Computed values

At the DFT-r2SCAN level, ErNiAl (P-62m) shows a bulk modulus B0 of 105 GPa.
At the r2SCAN+rVV10 level, TlF3·H2O (Cm) shows a bulk modulus B0 of 60 GPa.
At the r2SCAN+D4 level, BiPtTe (P3m1) shows a bulk modulus B0 of 55 GPa.
According to DFT-r2SCAN, Ca5Ti2N6 (C2/m) has a bulk modulus B0 of 89 GPa.
According to DFT-r2SCAN, Th3Ir4Si4 (Immm) has a bulk modulus B0 of 176 GPa.
At the DFT-r2SCAN level, TaSiAs (P4/nmm) shows a bulk modulus B0 of 159 GPa.
At the DFT-r2SCAN level, BeSiAsP (Cc) shows a bulk modulus B0 of 92 GPa.
According to DFT-r2SCAN, Zr6CN5 (C2/m) has a bulk modulus B0 of 255 GPa.
At the r2SCAN+rVV10 level, CsY3Te4 (R-3m) shows a bulk modulus B0 of 44 GPa.
At the r2SCAN+rVV10 level, Hf4Sb2Te3S8 (P3) shows a bulk modulus B0 of 22 GPa.
According to r2SCAN+rVV10, Hg11Te12 (P-42m) has a bulk modulus B0 of 36 GPa.
According to DFT-r2SCAN, Th2N2H (P-3m1) has a bulk modulus B0 of 84 GPa.